Calculated properties

PdNiCu4 (P4/mmm), (110) surface, 9.4 Å film; PET-OMat-S (machine-learned potential); specific surface energy 1.65 J m-2
CuAl2-type Fe2B, Fe-site Ag, 1 of 16 replaced; EV93; density of states N(E) averaged over approximately E_F ± 0.4 eV 0.598 states/eV per atom; spin polarization near E_F -33.68 %; total spin moment m_s of the cell 32.12 Bohr magnetons; maximum local spin moment 2.344 Bohr magnetons
baddeleyite-type TiO2 (P21/c), (010) surface, 9.7 Å film; GGA-PBEsol; specific surface energy 2.21 J m-2; vs measured: TiO2 (rutile, P42/mnm): mean surface energy = 2.2 J/m² (surface enthalpy)
Al3 Ga1 In2 N6 (Pm), Al-site B (site 3 of 3), 1 of 6 replaced; TASK; computed maximum bandgap in the neighbourhood of the Fermi energy 2.432 eV; computed ε(lowest unoccupied) − ε(highest occupied) 2.432 eV
Pt2 Sr1 Zr2 (I4/mmm); OFR2; density of states N(E) averaged over approximately E_F ± 0.4 eV 0.577 states/eV per atom
C1 Ni1 O5 (P1), 2D slab, 1 ML; LDA+U (remark: doubtful: the run may have ended in a false, metastable or unconverged electronic or spin state); valence band maximum below the vacuum level 6.63 eV
Ag3Zn3Al2 (C2/m); r²SCAN; a-axis length 12.16 Å; b-axis length 4.553 Å; cell length c 5.021 Å
Cd3 Hg1 Te6 Zn2 (P3m1); vdW-DF3-opt1; computed maximum bandgap in the neighbourhood of the Fermi energy 0.206 eV; computed ε(lowest unoccupied) − ε(highest occupied) 0.206 eV